ZnFeSiO4·H2O (Cc) was studied in HSE06, where its theoretical Eg^dir equals 2.97 eV.

Within HSE06, Bi2NiSnO6 (P2_1/c) is found to have a theoretical Eg^dir of 3.92 eV and a theoretical fundamental gap including spin–orbit effects of 3.50 eV.

Bi6FeP2O14F2 (C2/c) was studied in HSE06, where its theoretical Eg^dir equals 2.01 eV and its theoretical fundamental gap including spin–orbit effects equals 1.60 eV.

Within HSE06, Na3GdI2Br4 (C2) is found to have a theoretical Eg^dir of 4.30 eV and a theoretical fundamental gap including spin–orbit effects of 3.95 eV.